First-principles data

PET-OMat-S (machine-learned potential) run on B2 CoHf(110) slab, 13.4 Å film finished: surface energy = 1.52 J/m²
PBEsol+D3(BJ) run on BaS3Se(100) slab (space group P2_1/m, #11), 16.3 Å film (remark: doubtful: it includes the strain energy of another functional's geometry) finished: surface energy = 0.54 J/m²
GGA-PBE run on Pd3Ti2(001) slab (space group Cmcm, #63), 6.8 Å film (remark: doubtful: it includes the strain energy of another functional's geometry) finished: surface energy = 1.60 J/m²
PET-OMAD-S (machine-learned potential) run on Al2AsSb (space group R3m), (11-20) surface, 6.3 Å film finished: surface energy = 0.66 J/m²